First-principles data

## PbSnGe$_{4}$Si$_{10}$ [No. 38], -0.75% biaxial strain parallel to (010)
GW (G₀W₀@r2SCAN) results
computed band gap: 0.84 eV

## PaAsTe [No. 129]
DFT (r2SCAN) results
formation energy: -1.01 eV/atom

## Pt$_{6}$GeSi$_{2}$ [No. 69], +1.6% biaxial strain parallel to (001)
DFT (r2SCAN) results
lattice constant a: 5.687 Å
lattice constant b: 6.152 Å
lattice constant c: 16.68 Å
density: 14.79 g/cm³
mean distance to the nearest neighbour: 2.505 Å
shortest distance from Si to its first shell of neighbours: 2.500 Å

## Cu$_{2}$MgCa$_{2}$ [No. 71]
PET-OMat-S (machine-learned potential) results
remark: without LO-TO splitting
highest zone-center phonon frequency: 219 cm-1

## TmMn2Ge2 [I4/mmm], +3% biaxial strain in the (110) plane, other dimensions held
SevenNet-0 (machine-learned potential) results
energy relative to the unstrained cell: 22.80 meV/atom
mean in-plane stress, positive in tension: 6.784 GPa

## Cd$_{3}$MgSeTe$_{3}$ [No. 156], -3.6% biaxial strain parallel to (0001)
MN15-L results
median energy of the optical transitions: 4.905 eV

## Cr$_{7}$Ti$_{6}$ [No. 166]
DFT-PBEsol results
volume: 13.5 Å³/atom

## Fe$_{5}$Mn$_{2}$Ti [No. 139]
PBEsol+DMFT results
largest lasting moment of a d shell in the paramagnet: 0.744 μB
largest instantaneous moment of a d shell: 2.095 μB
mass enhancement of the quasiparticles: 1.962

## Mo$_{3}$NbTa$_{2}$ [No. 166]
DFT (LDA) results
density of states within about 0.2 eV of the Fermi level: 0.776 states/eV per atom

## CuCo$_{3}$ [No. 187], ε$_{biax}$ = +1.6% in the (0001) plane, all other strains zero
rSCAN results
net magnetic moment: 1.32 μB/atom

## CoCrGe [No. 194]
DFT-PBEsol results
net magnetic moment: 0.72 μB/atom

## Sn$_{3}$Pt$_{2}$IrRu$_{3}$Ti$_{3}$ [No. 44], +1.5% [100] uniaxial strain
MACE-MPA-0 (machine-learned potential) results
energy relative to the unstrained cell: 1.593 meV/atom
uniaxial stress, positive in tension: 2.135 GPa

## Y$_{2}$C$_{3}$N$_{6}$ [No. 12]
DFT-PBEsol results
mean electron effective mass: 0.78 m_e

## Sc2S2Te [Immm]
DFT (r2SCAN) results
formation energy: -1.96 eV/atom

## Ti6AlPb [P-6m2]
DFT (r2SCAN) results
volume: 17.6 Å³/atom

## In$_{4}$Rh$_{6}$NbTi [No. 65]
HISS+SOC results
computed band gap: 0.00 eV